At the r²SCAN level, a neutral missing Al atom (VAl) in trigonal MgAl28O42 (magnesium aluminum oxide) in P3 (Al-rich) shows a defect formation enthalpy ΔHf of 2.68 eV.
At the r²SCAN+U+rVV10 level, triclinic Mo2O5F2 in P1 shows a net magnetization of 0.00 μB/atom.
When BaAg2SiSe4 (tetragonal, I-42m) is measured, the band gap is 1.83 eV. At the HSE06 with spin-orbit coupling level, BaAg2SiSe4 in P3121 shows a calculated electronic band gap of 2.15 eV.
According to r²SCAN+rVV10, Cu2SiS3 in Cmc21 has a bulk modulus B of 92 GPa.
According to r²SCAN+rVV10, rhombohedral Sr3Cd2As2S2 in R-3m has a calculated density of 4.92 g/cm^3, a ΔE vs. competing phases of 11 meV atom⁻¹ and a cohesive energy of 3.84 eV per atom.
According to RPBE, the Heusler Cu2TiIn(110) surface has a CO adsorption energy using the revised PBE functional of Hammer, Hansen and Nørskov of -1.63 eV.
According to HSE06, Pd6AsS in Pmc21 has a calculated density of 9.87 g/cm^3.
According to HSE06+D3, tetragonal Be2SeS in I-42d has a calculated minimum direct energy gap of 3.58 eV, a calculated electronic band gap Eg with SOC included of 3.49 eV, a calculated density of 3.57 g/cm^3 and a ΔE vs. competing phases of 9 meV atom⁻¹.
According to r²SCAN, He in an interstitial position (He_i) in monoclinic Pd-Al compound Pd7Al12 in Cm (remark: in a cell of 19 atoms) has a single-atom helium binding energy in the host of -1.27 eV and a V(host + one He atom) − V(host) of 4.9 Å3.
According to HSE06, monoclinic Cu2ZnGeO4 in P2/c has a calculated minimum direct energy gap of 2.29 eV and a calculated electronic band gap Eg with SOC included of 2.15 eV.
At the r²SCAN level, tetragonal Hf2SnSiO8 in I-42m shows a volume per atom of 10.5 Å^3/atom.
According to r²SCAN, cubic Fe-Ni-Ga compound FeNi24Ga7 in Pm-3m has a calculated density of 9.17 g/cm^3, a ΔE vs. competing phases of 1 meV atom⁻¹, a cohesive energy of 4.52 eV per atom and a N(EF) of 0.49 per eV per atom.
At the the study of a defect (r²SCAN, along one configuration coordinate) level, P substituting for S (PS) in orthorhombic Cd3Ga2S6 (cadmium gallium sulfide) in Fdd2 shows a width of the acceptor-related luminescence band at room temperature of 0.41 eV and a Huang–Rhys parameter S of the defect center of 29.4.
According to the study of a defect in HSE06 (with r²SCAN+rVV10's lattice and size correction), a missing Se atom (VSe) in orthorhombic Cu2CdSiSe2S2 in Pmn2_1 has a HSE06 donor ionization energy of 1.83 eV, a HSE06 acceptor ionisation energy of the defect, measured from the top of the valence band of 1.79 eV and a distance of the deepest charge transition level from the closer band edge, calculated with HSE06 of 0.12 eV.
At the r²SCAN+rVV10 level, Zn2Ga4Cr3Te12 in C2/m shows a formation energy of -0.45 eV per atom.
At the PBEsol level, cubic Ti-W-Re-Tc compound Ti9W9Re8Tc6 in Fm-3m shows a formation energy of -0.29 eV per atom.
At the r²SCAN level, rhombohedral HfZr2Sb2N2 in R-3m shows a calculated density of 8.12 g/cm^3, a ΔE vs. competing phases of 174 meV atom⁻¹, a cohesive energy of 5.86 eV per atom and a N(EF) of 0.27 per eV per atom.
At the r²SCAN level, the (10-11) surface of corundum-type Mg4Ta2O9 in P-3c1 shows a surface formation energy of 1.36 J/m^2.
At the r²SCAN+rVV10 level, KLiSr2(O2)F4 in Cmc21 shows a calculated electronic band gap of 2.97 eV.
According to r²SCAN, the (011) surface of triclinic Li13Zn11N12 (lithium zinc nitride) in P1 has a surface formation energy of 0.85 J/m^2.
At the r²SCAN+rVV10 level, monoclinic NpB6O12 in C2/c shows a formation energy of -2.63 eV per atom.
At the r²SCAN level, the (210) surface of A15 Mo3Ge in Pm-3n shows a work function Φ of 4.42 eV.
At the HSE06+D3 level, monoclinic HgCdGeS4 in Pc shows a calculated electronic band gap of 2.69 eV.
According to r²SCAN, LiHoS2 in R-3m has a bulk modulus B of 53 GPa.